We ran ωB97X-D3(BJ) on gaseous HfCl3(OAc)⁺ (doublet, cation of: (acetato)trichlorohafnium) and found that its shortest Hf-Cl distance (center to ligand) is 2.274 Å, its longest Hf-Cl distance (center to ligand) is 2.434 Å, its Hf-O distance (center to ligand) is 2.088 Å, its smallest Cl-Hf-Cl angle is 65 degrees, its largest Cl-Hf-Cl angle is 114 degrees and its smallest Cl-Hf-O angle is 97 degrees.

When gaseous HfCl4(NMe3)⁺ (doublet, in loosely held pieces, cation of: tetrachloro(trimethylamine)hafnium) is calculated with ωB97X-D3(BJ), the shortest Hf-Cl distance is 2.294 Å and the Hf-N distance is 4.161 Å.

We ran ωB97X-D3(BJ) on gaseous HfCl3(OMe)⁻ (doublet, anion of: trichloro(methoxo)hafnium) and found that its shortest Hf-Cl distance (center to ligand) is 2.437 Å, its longest Hf-Cl distance (center to ligand) is 2.448 Å, its Hf-O distance is 1.949 Å, its smallest Cl-Hf-Cl angle is 93 degrees, its largest Cl-Hf-Cl angle is 150 degrees and its smallest Cl-Hf-O angle is 91 degrees.

When gaseous HfCl4(NH3)⁺ (doublet, cation of: amminetetrachlorohafnium) is calculated with ωB97X-D3(BJ), the shortest Hf-Cl distance (center to ligand) is 2.284 Å, the longest Hf-Cl distance (center to ligand) is 2.459 Å, the Hf-N distance is 2.293 Å, the smallest Cl-Hf-Cl angle is 63 degrees, the largest Cl-Hf-Cl angle is 123 degrees and the smallest Cl-Hf-N angle is 83 degrees.